## trigonal Al<sub>3</sub>P<sub>2</sub>As (space group P3m1), on the lattice of Ga3P2As
PBEsol results
C13: 49.11 GPa
C33: 164.2 GPa
C44: 38.17 GPa

## CdI2-type MgCl<sub>2</sub>
r2SCAN+D4 results
Hill shear modulus: 14.32 GPa
VRH-averaged elastic modulus E: 35.65 GPa
ΔE (vs. R-3m phase): 0.03 meV atom⁻¹
Poisson's ratio (Voigt–Reuss–Hill average): 0.245

## wurtzite GaP, +1.6% uniaxial strain along [11-20]
PBEsol results
hole effective mass (harmonic mean over directions): 0.254 m_e
strain energy: 2.054 meV atom⁻¹
σ<sub>uniaxial</sub> (tensile > 0): 2.169 GPa
experimental value: unstrained GaP (zincblende, F-43m): hole mass 0.5 m_e (300 K)

## orthorhombic FeIrNi<sub>2</sub> (space group Pmm2), +1% uniaxial strain along [010]
PBE results
longest Ir bond length in the first coordination shell: 2.670 Å
mean lateral strain ε<sub>lat</sub>: -0.361 %

## Co3Pt3Fe2 (space group R3m)
MACE-MPA-0 (machine-learned potential) results
average volume per atom: 13.4 Å3/atom

## RbO3Cl (space group R3m), -0.8% uniaxial strain along [1-100]
PBE0 results
theoretical band gap E<sub>g</sub>: 7.78 eV

## rhombohedral ordered Sn<sub>0.25</sub>Ge<sub>0.125</sub>Si<sub>0.625</sub> (space group R3m), -1% biaxial strain in the (100) plane
PBE results
theoretical band gap E<sub>g</sub>: 0.00 eV

## monoclinic YGaN<sub>2</sub> (space group Cm)
MACE-MPA-0 (machine-learned potential) results
bulk elastic modulus: 104 GPa

## monoclinic Co<sub>2</sub>AgPd (space group P2/m), spins ferromagnetic
PBE results
net magnetic moment μ: 0.96 Bohr magnetons per atom

## tetragonal LiInSe<sub>2</sub> (space group P-4m2)
optB88-vdW results
C13: 27.28 GPa
C33: 41.50 GPa
C44: 18.89 GPa
Poisson's ratio (Voigt–Reuss–Hill average): 0.316
polycrystalline P-wave velocity: 3.536 km s⁻¹
transverse sound velocity v<sub>t</sub> of the polycrystalline aggregate: 1.835 km s⁻¹

## tetragonal ordered Cd<sub>0.5</sub>Zn<sub>0.5</sub>S (space group P-4m2)
HSE06 results
theoretical E<sub>g</sub>^dir: 2.467 eV

## orthorhombic TaW<sub>2</sub>MoS<sub>8</sub> (space group Pmm2), +2.4% uniaxial strain along [100]
PBE+D3(BJ) results
longest W bond length in the first coordination shell: 2.426 Å
mean lateral strain ε<sub>lat</sub>: -0.400 %

## tetragonal Ba<sub>3</sub>ZnP<sub>2</sub>Te (space group P4/mmm)
MACE-MPA-0 (machine-learned potential) results
lowest Γ-point phonon frequency excluding acoustic modes (imaginary reported as negative): 38.29 1/cm

## WS<sub>2</sub>, sheet, +2% uniaxial strain in its plane, at right angles to a shortest lattice vector
HSE06@PBE results
electron affinity χ: 3.55 eV

## B1 SrSe, +3% biaxial strain in the (001) plane
LDA results
remark: doubtful
average electron effective mass: 0.38 m_e

## monoclinic SnWO<sub>5</sub> (space group Cm), +1.5% biaxial strain in the (001) plane
PBEsol results
remark: doubtful
hole effective mass (harmonic mean over directions): 5.880 m_e